Simulation summary

Task: estimate the r2SCAN + transition-state theory result for oxygen vacancy, low-density amorphous InGaZnO₄, 5.24 g/cc (168-atom model no. 4) (remark: a learned potential made the glass; not checked against measurements).
Answer: log10 of the defect's diffusivity in cm²/s (at 100 °C, Fermi level at the conduction band minimum, with trapping at charge 0) -23.5, log10 of the defect's diffusivity in cm²/s (at 200 °C, Fermi level at the conduction band minimum, with trapping at charge 0) -19.2, log10 of the defect's diffusivity in cm²/s (at 300 °C, Fermi level at the conduction band minimum, with trapping at charge 0) -16.4 and log10 of the defect's diffusivity in cm²/s (at 400 °C, Fermi level at the conduction band minimum, with trapping at charge 0) -14.5